Simulation summary

Y2N (space group R-3m), (0001)-oriented surface
functional: DFT-r2SCAN
remark: on (0001), next to Y
DFT-r2SCAN energy of side-by-side H2 dissociation products: -2.31 eV

ternary skutterudite Co2Sn3Se3
functional: DFT-r2SCAN
shear modulus μ: 61 GPa
tensile modulus: 150 GPa

La5Sb3 (space group P63/mcm)
functional: r²SCAN+rVV10
remark: the magnetic order is undecided
largest site-resolved magnetic moment: 0.29 μB
μ_0M_s: 0.07 T
spin polarization ratio at the Fermi energy (absolute value): 16 %
lowest energy among non-FM spin configurations, referenced to FM: 1 meV per magnetic atom

MgZnS2 (space group P-4m2)
functional: r²SCAN+rVV10
bulk elastic modulus: 70 GPa